An F atom (in F5W; bonded to W; F-W 1.85 Å) of the adsorbed product of the step O-H* + WF6 → O-WF5* + HF on hydroxylated monoclinic HfO2(-111) surface (2.3 terminal OH/nm², 2.3 bridging OH/nm²) (θ = 0.76 nm⁻²) was studied in PBEsol ΔSCF on r2SCAN+rVV10 geometries (remark: its lab check passed, but had no case like this; the product may have lower forms), where its fluorine 1s ionisation energy referred to the adsorbate-free surface's vacuum level after calibration against a single measured line equals 689.88 eV.